[r²SCAN, at 0 K, by one route] WO₃ (space group Amm2): spontaneous electric polarisation (Ps) = 68.2 μC/cm2